Computed values

We ran PET-OMat-S (machine-learned potential) on CoNi<sub>2</sub>Si<sub>3</sub>Zr<sub>3</sub> (space group P-62m) and found that its elastic constant C44 is 98.21 GPa, its Poisson's ratio (Hill average) is 0.281, its longitudinal speed of sound in a polycrystal is 6.258 km/s, its transverse speed of sound in a polycrystal is 3.452 km/s and its elastic Debye temperature is 466.1 K.
We ran PBEsol+DMFT on Mn<sub>3</sub>S<sub>2</sub>Te<sub>2</sub>Zn (space group Pm) ([001], [010] shear strain component = +2.4%) and found that its theoretical band gap is 1.8 eV.
We ran MACE-MPA-0 (machine-learned potential) on FeCoNi2 (space group P4/mmm) (-2% biaxial strain in the (001) plane) and found that its volume is 11 Å³ per atom.
We ran MACE-MPA-0 (machine-learned potential) on RhTa<sub>3</sub> (space group Fm-3m) and found that its volume is 17 Å³ per atom.